Crystal, Symmetry, Theory, Remark, Energy of mixing from MgCu4P2 and HgCu4P2 in the R-3m structure [meV/atom]
ordered Mg0.5Hg0.5Cu4P2, No. 12, r²SCAN, doubtful: it includes the strain energy of another functional's geometry, 51.44